First-principles data

crystal & space group & system & functional & remark & result \\
\hline
Ba$_{2}$Cu$_{2}$In & Immm & - & r2SCAN & - & volume 28 Å³ per atom \\
SrAu2CuSn & I-4m2 & - & r2SCAN & - & density of states within about 0.2 eV of the Fermi level 0.387 states/eV per atom; Drude plasma energy (mean over directions) 5.141 eV; Drude plasma energy (in the basal plane) 5.627 eV; Drude plasma energy (along c) 3.995 eV; resistivity times mean free path, ρλ (mean over directions) 15.20 10⁻¹⁶ Ω m²; resistivity times mean free path, ρλ (in the basal plane) 12.88 10⁻¹⁶ Ω m² \\
RhSi$_{2}$ & Fm-3m & - & r2SCAN & - & Poisson's ratio (Hill average) 0.418; longitudinal speed of sound in a polycrystal 6.016 km/s; transverse speed of sound in a polycrystal 2.260 km/s; elastic Debye temperature 309.9 K \\
K$_{2}$CdGeTe$_{4}$ & I-4 & - & r2SCAN & - & volume 38 Å³ per atom \\
MgSnHg2S4 & Cm & - & PBEsol & - & lowest optical phonon at the zone centre (negative if imaginary) 33.59 cm⁻¹ \\
MgCuF$_{4}$ & P2$_{1}$/c & using the MgAgF$_{4}$ cell parameters & SevenNet-l3i5 (machine-learned potential) & without LO-TO splitting & top optical phonon 447 cm⁻¹ \\
BaHBrCl & Pm & under biaxial strain of +0.5% in the (001) plane & r2SCAN & - & static permittivity 8 \\
Ag$_{2}$PbBr$_{4}$ & C2/m & ε$_{biax}$ = +1.5% in the (010) plane, all other strains zero & RS-DDH & - & calculated band gap 4.1 eV \\
LuSeO$_{3}$F & P2$_{1}$/m & - & r2SCAN & - & volume 16 Å³ per atom \\
In$_{3}$Ga$_{3}$As$_{4}$P$_{2}$ & P3m1 & - & r²SCAN+D3(BJ)-ATM+SOC & doubtful: the gap is so narrow that the bands may be inverted & mean electron mass 0.05 electron masses \\
NbCu$_{2}$ & I4/mmm & - & HSEsol & - & lowest optical phonon at the zone centre (negative if imaginary) 158.6 cm⁻¹ \\
GeSc$_{2}$STe$_{3}$ & R3m & - & rVV10 & - & lowest optical phonon at the zone centre (negative if imaginary) 33.01 cm⁻¹ \\